Simulation summary

formula  symmetry  system  functional  remark  fault energy per unit area [mJ/m²]
ZnS  F-43m  antiphase boundary on (110), after sliding sideways from the ideal structure, with 10×10²⁰ free electrons per cm³  DFT-r2SCAN  not checked against measurements  940
Al (aluminum)  Fm-3m  extrinsic-type stacking fault on the (111) plane  LDA on r2SCAN geometries  not checked against measurements  126